Simulation summary

According to DFT-HSE06, gadolinium–titanium co-doped tetragonal Hf0.5Zr0.5O2 (P42/nmc), on 6.25% and 3.12% of cation sites respectively, with 1.56% of O sites vacant as compensation (0 GPa, Zr15Hf14Gd2TiO63 quasirandom supercell, single configuration) (remark: not checked against measurements) has a mean optical permittivity of 4.58. At the r²SCAN-D4//ωB97X-D3(BJ) level, the gas-phase ion-pair formation e⁻ + MnCp(CO)(OH2) → MnCp(OH2)⁻ (as loosely held pieces) + CO⁺ + e⁻ (remark: not checked against measurements; a ground state's spin is unsure) shows a thermochemical threshold energy at 0 K of 14.49 eV. At the RPBE//r²SCAN+rVV10 level, the ligand transfer F* + Si(CH3)3(NMe2) → NMe2* + SiF(CH3)3, which hands NMe2 to a top Si atom (originally bonded to 3 O and 1 F) on amorphous SiO2 (4.1 F nm⁻²) (A = 1.45 nm² per surface cell) (remark: not checked against measurements; one patch of a glass that a learned potential made; the surface is metastable, as it has a lower form) shows an adsorption energy before reaction (negative if bound) of 0.53 eV, a reaction energy (from the separated reactants to the separated products) of -0.30 eV, a reaction energy (from the separated reactants to the adsorbed products, before desorption) of 0.53 eV and a desorption energy of the gaseous product of -0.83 eV. According to PBE0-D3(BJ)/SMD//B3LYP-D4, the Si-N bond-breaking reaction in wet etching of silicon nitride (modeled as a Si(NHSiH3)F2-NHSiH3 cluster) by aqueous OH⁻ with N(CH3)4⁺ (explicit solvation by 3 extra waters, 1 molar etchant in preassociated form, associative channel) (remark: this method missed its lab check; ωB97M-V's Si-N barriers are far below those from measured etch rates) has a Gibbs energy barrier at 25 °C (largest rise from the reactants or any minimum reached first) of 44.7 kJ/mol and a log10 of the Eyring rate per bond in s⁻¹ (25 °C, 1 mol/L of preassociated etchant) of 5.0. According to ωB97X-D3(BJ), a ligand-exchange intermediate for TaBr5(g) + BCl3(g) → TaBr4Cl(g) + BBrCl2(g) (singlet state, old and new bonds both present) has an entropy at 298 K and 1 bar relative to the separated reactants of -158.4 J/(mol K) and a total Hirshfeld charge on the first reactant's atoms of 0.15 e. According to HISS, a Cr substitutional on La (CrLa) in hexagonal lanthanum sesquioxide (M_tot = 1 μ_B at q = +4, M_tot = 0 μ_B at q = +3) (remark: an unsure charge correction; such values missed their lab check) has a vertical emission energy if radiative (electron capture at charge +4) of 3.80 eV. At the DFT-PBEsol level, Bi_3 cluster on the clean RuO2(110) surface (most favorable adsorption geometry found, cluster unreacted with the surface) (remark: the same calculation in r2SCAN+rVV10 missed its lab check; the slab's magnetism may be an artefact) shows a binding energy per atom against isolated adatoms (positive if bound) of 0.49 eV and a binding energy per atom against free atoms (positive if bound) of 3.22 eV. At the DFT-HSE06 level, the Hf-La pair (HfAl–LaAl) in alpha-aluminum(III) oxide in R-3c (charge +2, spin 1/2, about C1 symmetry, nucleus: O with 4 Al at 1.85 to 1.97 Å, 2.58 Å from the atom with the most spin) shows a principal ¹⁷O hyperfine value (smallest in size) of 1.31 MHz, a principal ¹⁷O hyperfine value (middle in size) of 1.34 MHz, a principal ¹⁷O hyperfine value (largest in size) of -13.0 MHz and a core-polarization part of the isotropic ¹⁷O hyperfine coupling of 3.75 MHz. At the optB88-vdW on rev-vdW-DF2 geometries level, an ordered monolayer of the phosphonic acid C11H25O3P (R-PO(OH)2 → RPO3H* + H*, R = undecyl, H* on a surface anion) on bare AlN(10-10) (3.24 molecules per nm², 1 per cell) (remark: this kind of calculation missed its lab check; such changes were mostly too negative; protons moved, so the layer isn't quite the equation's product) shows a change in work function on coating (the step in the vacuum level, with no band bending) of 0.71 eV. At the binary-encounter-Bethe (BEB) theory on Hartree-Fock orbitals with an ωB97M-V threshold level, gaseous CoCp(NH3) (name: ammine(cyclopentadienyl)cobalt) (remark: not checked against measurements) shows a total electron-impact ionization cross section at 8 eV of 0.477 Å², a total electron-impact ionization cross section at 10 eV of 1.46 Å² and a total electron-impact ionization cross section at 12 eV of 2.41 Å². At the DFT-r2SCAN level, an O atom (bonded to 3 Ga; 2.70 Å from the defect) (the higher in coupling of 2 such) at interstitial H (charge -1; as H on metal; nearest metals Ga at 1.6 Å, Ga at 2.0 Å, Ga at 2.7 Å, Ga at 2.9 Å and Ga at 2.9 Å) in non-crystalline Ga2O3 (remark: such values missed their lab check; a learned potential made the glass; usually not the lowest form at this charge) shows a quadrupole coupling C_Q of ¹⁷O of 5.59 MHz and a field-gradient asymmetry η of 0.13. According to r²SCAN+rVV10, an O dangling bond (back-bonded to two Hf atoms) with added H near the amorphous HfO2/monolayer WS2 interface (1.2 Å into the a-HfO2 from interface 1) (remark: one site in one model; a lower structure may be missing; not checked against measurements) has a passivation reaction energy (negative if exothermic) exchanging atoms with H2 molecules (Fermi level at mid-gap of monolayer WS2) of -1.32 eV.